Computed values

BeZnGe2N4 in No. 7
functional: HSE06
computed band gap: 3.93 eV

CuPSe in No. 62
functional: r2SCAN
formation energy from the elements: -0.18 eV per atom

Cu2CdO3 in Pmmn
functional: r2SCAN
formation energy from the elements: -0.89 eV per atom

Zr4CN3 in R-3m, dilute Ag solute
functional: r2SCAN
dilute heat of solution of Ag: 2.59 eV
Ag solution enthalpy at saturation: 2.59 eV
ΔV per Ag atom: 2.6 Å^3

NdK2Br5 in No. 62
functional: r2SCAN+rVV10
bulk modulus B: 21 GPa

RuSc5 in No. 12, treated as non-magnetic
functional: r2SCAN+rVV10
V/N: 21.9 Å^3/atom

ZnCu3Mg2 in No. 194
functional: r2SCAN
net spin moment: 0.00 μ_B/atom

DyP in No. 225
functional: r2SCAN
bulk modulus B: 92 GPa

NbBiO4 in No. 2
functional: r2SCAN
D_calc: 7.36 g/cm3
E_hull (compound itself excluded from the hull): 8 meV/atom
crystal binding energy relative to isolated atoms: 5.64 eV per atom
expt.: NbBiO4 (phase not stated): density = 7.297 g/cm³ (from XRD lattice parameters)

MgCu2GeSe4 in No. 82
functional: r2SCAN
V/N: 22.6 Å^3/atom

ZnBaGeSe4 in No. 40, (010) facet
functional: r2SCAN+rVV10
surface energy per unit area: 0.52 J m-2

In6TeO12 in R-3
functional: r2SCAN
D_calc: 7.16 g/cm3
E_hull (compound itself excluded from the hull): 4 meV/atom
crystal binding energy relative to isolated atoms: 4.39 eV per atom

RuFeNd in No. 74, (011) facet
functional: r2SCAN+rVV10
surface energy per unit area: 1.80 J m-2

ScSbS3 in No. 62, (001) facet
functional: band alignment in G0W0 (on r2SCAN's bands)
G₀W₀ ionization energy (IE) of the lowest-energy facet: 6.78 eV
G0W0 electron affinity: 4.46 eV

Tl in No. 225, (111) facet
functional: r2SCAN
surface energy per unit area: 0.32 J m-2
expt.: Tl (phase not stated): mean surface energy = 0.562 J/m² (545 K, in vacuum or argon)

Zr3TeCl7 in P3m1
functional: r2SCAN+rVV10
computed band gap: 0.62 eV